crystal, space group, system, method, remark, result
SiC, P63mc, "Ge on Si's site at the Si core of the basal 30° Shockley partial, 4H polytype, Burgers vector 1/3⟨1-100⟩, line along ⟨11-20⟩, glide plane (0001), core structure: glide set, with its core atoms paired along the line, one defect per 12.3 Å of line", dielectric-dependent r2SCAN hybrid on r2SCAN geometries, the same calculation in r2SCAN missed its lab check in Si, "segregation energy to the dislocation for charge state 0, sign chosen so that positive means attraction 0.16 eV"
cubic GaAs, F-43m, "Zn interstitial at the As core of the vacancy-type Frank partial, b = 1/3⟨111⟩, line direction ⟨110⟩, stacking fault on (111), lowest-energy core structure found, one defect per 16.0 Å of dislocation line", HSE06 on r2SCAN geometries, the same calculation in r2SCAN missed its lab check in Si, binding energy to the dislocation (positive = attractive) at a Fermi level 0.26 eV above the VBM 1.89 eV; binding energy to the dislocation (positive = attractive) at a Fermi level 1.22 eV above the VBM 2.85 eV
cubic Si, Fd-3m, "He_i at the Lomer dislocation, Burgers vector 1/2⟨110⟩, line along ⟨110⟩, glide plane (001), core structure: 5/7 ring, one defect per 15.4 Å of line", HSE06 on r2SCAN geometries, the same calculation in r2SCAN missed its lab check; the crystal between the cell's cores is strongly sheared, binding energy to the dislocation (positive = attractive) at a Fermi level 0.23 eV above the VBM 0.66 eV; binding energy to the dislocation (positive = attractive) at a Fermi level 0.93 eV above the VBM 0.66 eV